{"formula": "HfO3Sn", "sg": "R-3", "case": "free-standing 2D crystal, 1 monolayer", "xc": "r²SCAN+rVV10", "E_form [eV/atom]": -2.81}
{"formula": "CaF6MgRb2", "sg": "Fm-3m", "xc": "LAK", "E_form [eV/atom]": -3.75}
{"formula": "MoS4Sn", "sg": "Cm", "xc": "PET-OMAD-S (machine-learned potential)", "remark": "doubtful: it includes the strain energy of another functional's geometry", "E_form [eV/atom]": -0.38}
{"formula": "LiBiO3", "sg": "R-3c", "xc": "DFT-PBE", "E_form [eV/atom]": -1.18}
{"formula": "β-NaFeO2-type GeN2Zn", "xc": "PET-OMAD-S (machine-learned potential)", "E_form [eV/atom]": -0.34}
{"formula": "Se6TaY", "sg": "Pm", "xc": "DFT-PBE", "remark": "doubtful: it includes the strain energy of another functional's geometry", "E_form [eV/atom]": -0.85}
{"formula": "Cs2H4LiNaO4", "sg": "Cm", "xc": "DFT-PBE", "remark": "doubtful: it includes the strain energy of another functional's geometry", "E_form [eV/atom]": -1.28}
{"formula": "Ni2O4Zn spinel", "xc": "DFT-PBEsol", "E_form [eV/atom]": -1.06}